Simulation summary

## Cu2MgF8 (space group P21/c)
r2SCAN shifted to the HSE06 gap results
refractive index at long wavelengths: 1.65
electronic permittivity: 2.73
refractive index at 589 nm: 1.70
birefringence at long wavelengths: 0.367
birefringence at 589 nm: 0.409
Abbe number: 20

## Mn2Nb3VO12 (space group Pc)
r2SCAN+U shifted to the HSE06 gap results
refractive index at long wavelengths: 2.39
electronic permittivity: 5.72
refractive index at 589 nm: 2.61
birefringence at long wavelengths: 0.158
birefringence at 589 nm: 0.227
onset of direct absorption at 1 per μm: 2.31 eV

## F2 Fe1 Li3 O8 P2 V1 (space group P1̄, no. 2)
r2SCAN+U shifted to the HSE06 gap results
refractive index at long wavelengths: 1.69
electronic permittivity: 2.86
refractive index at 589 nm: 1.72
birefringence at long wavelengths: 0.114
birefringence at 589 nm: 0.144
onset of direct absorption at 1 per μm: 3.15 eV

## Co3 Ni1 O16 P4 (space group Pm, no. 6)
r2SCAN+U shifted to the HSE06 gap results
refractive index at long wavelengths: 2.19
electronic permittivity: 4.78
refractive index at 589 nm: 2.49
birefringence at long wavelengths: 0.389
birefringence at 589 nm: 0.743
onset of direct absorption at 1 per μm: 1.70 eV

## Mo3 O12 Y2 (space group P4̄2₁m, no. 113)
r2SCAN shifted to the HSE06 gap results
refractive index at long wavelengths: 1.90
electronic permittivity: 3.62
refractive index at 589 nm: 1.95
birefringence at long wavelengths: 0.027
birefringence at 589 nm: 0.031
Abbe number: 29
measured: refractive index = 2.031 (tetragonal, at 570 nm, along c)

## Fe2Al9Si4O24 (space group C2/m)
r2SCAN+U shifted to the HSE06 gap results
refractive index at long wavelengths: 2.08
electronic permittivity: 4.31
refractive index at 589 nm: 1.75
birefringence at long wavelengths: 0.862
birefringence at 589 nm: 0.166
onset of direct absorption at 1 per μm: 0.67 eV

## PmMo3(BO3)4 (space group R32)
r2SCAN+U shifted to the HSE06 gap results
refractive index at long wavelengths: 1.96
electronic permittivity: 3.85
refractive index at 589 nm: 2.01
birefringence at long wavelengths: 0.073
birefringence at 589 nm: 0.079
Abbe number: 30

## Pa1 S4 Sc1 (space group C2/m, no. 12)
r2SCAN+rVV10 shifted to the HSE06 gap results
refractive index at long wavelengths: 2.51
electronic permittivity: 6.31
refractive index at 589 nm: 2.72
birefringence at long wavelengths: 0.386
birefringence at 589 nm: 0.507
onset of direct absorption at 1 per μm: 2.68 eV

## VSbO2Cl (space group P21/m)
r2SCAN+U shifted to the HSE06 gap results
refractive index at long wavelengths: 2.22
electronic permittivity: 4.93
refractive index at 589 nm: 2.33
birefringence at long wavelengths: 0.119
birefringence at 589 nm: 0.141
onset of direct absorption at 1 per μm: 2.50 eV

## C₁₂H₁₈O₂S (space group P1̄, no. 2)
r2SCAN+rVV10 shifted to the HSE06 gap results
refractive index at long wavelengths: 1.69
electronic permittivity: 2.87
refractive index at 589 nm: 1.71
birefringence at long wavelengths: 0.124
birefringence at 589 nm: 0.140
Abbe number: 45

## Br6 Fr2 Ho1 Li1 (space group Fm3̄m, no. 225)
r2SCAN+rVV10 shifted to the HSE06 gap results
remark: 4f levels left out
refractive index at long wavelengths: 1.83
electronic permittivity: 3.35
refractive index at 589 nm: 1.86
Abbe number: 34
onset of direct absorption at 1 per μm: 5.61 eV
calculated onset above band gap: 0.16 eV

## Er1 K3 Se6 Tm2 (space group C2/m, no. 12)
r2SCAN+rVV10 shifted to the HSE06 gap results
refractive index at long wavelengths: 2.27
electronic permittivity: 5.15
refractive index at 589 nm: 2.40
birefringence at long wavelengths: 0.116
birefringence at 589 nm: 0.158
Abbe number: 12